First-principles data

According to DD-r2SCANH with spin-orbit coupling, PbO in No. 129 has an excess of the least direct gap over the band gap by DD-r2SCANH of 0.69 eV.
According to HSE, ZnGeMoO$_6$ in No. 102 has a formation energy of -1.65 eV per atom.
At the r²SCAN level, Al$_2$SrSi$_3$S$_{10}$ in No. 124 shows a bulk modulus of 21 GPa.
At the r²SCAN level, SnRu$_4$Sc$_2$Te in No. 123 shows a net magnetic moment of 0.00 μB per atom.
At the r²SCAN level, La$_2$Ba$_3$GeS$_4$ in No. 8 shows a density of 4.74 g/cm³, an energy above competing phases of 86 meV/atom and a cohesive energy of 5.04 eV/atom.
At the r2SCAN+rVV10 level, Li$_3$SiTe$_3$ in No. 147 shows a volume of 26.8 Å³ per atom.
According to GGA-PBEsol, the (201) surface of RbIn31 in I4/mmm has a surface energy of 0.39 J/m².
According to r²SCAN, AlOs$_4$Ti$_2$Sb (112) in No. 123 has a work function of 4.52 eV.
According to r²SCAN, Nb$_8$Sr$_3$RbO$_{16}$ in No. 11 has a volume of 13.9 Å³ per atom.
According to GGA-PBEsol, MoWZr in No. 74 has a net magnetic moment of 0.00 μB per atom.
According to r2SCAN0, Hf$_7$Al$_{15}$BeAsO$_{40}$ in No. 1 has an energy above competing phases of 122 meV/atom.
According to r²SCAN, Ni$_4$CaB in No. 191 has a density of 6.48 g/cm³, an energy above competing phases of -6 meV/atom, a cohesive energy of 4.76 eV/atom and a states at Fermi level of 0.52 per eV per atom.
According to r²SCAN, Ca$_3$N$_{26}$ in No. 2 has a bulk modulus of 22 GPa.
At the r2SCAN+rVV10 level, Cd$_4$Ag$_2$Cs in No. 140 shows a density of 7.46 g/cm³, an energy above competing phases of 51 meV/atom, a cohesive energy of 1.80 eV/atom and a states at Fermi level of 0.42 per eV per atom.
According to r2SCAN+rVV10, VAs in P63/mmc has a bulk modulus of 112 GPa.
At the r²SCAN level, the (310) surface of HfTi2Au6 in Immm (slab: large) shows an adsorption energy of F by r2SCAN of -2.28 eV.
At the r²SCAN level, CdCu$_4$Th (331) in No. 216 shows a surface energy of 1.60 J/m².
According to HSEsol, SrSiP$_2$ in No. 122 has a computed band gap of 1.75 eV.
At the r²SCAN level, In$_2$Ti$_5$B$_8$ in No. 187 shows a formation energy of -0.91 eV per atom.
At the r2SCAN+rVV10 level, Bi$_3$AsSe$_3$ in No. 11 shows a bulk modulus of 30 GPa.
At the r²SCAN level, HfMnHg4 in P4/nmm shows a computed band gap of 0.00 eV.
At the r2SCAN+U level, V$_2$BeO$_6$ in No. 2 (element: Na) shows a mean binding energy of Na in the voids of 2.61 eV, a mean voltage on filling with Na of 2.61 V, a swelling on filling with Na of -6.4 %, a Na atoms taken up per formula unit of 1 and an energy above rivals once filled with Na of 97 meV per atom.
According to r²SCAN, PdNi$_3$ in No. 51 has a density of 10.00 g/cm³, an energy above competing phases of 40 meV/atom, a cohesive energy of 4.48 eV/atom and a states at Fermi level of 1.22 per eV per atom.
According to r²SCAN, HfAg$_2$BaS$_4$ in No. 23 has a density of 5.42 g/cm³ and a cohesive energy of 4.57 eV/atom.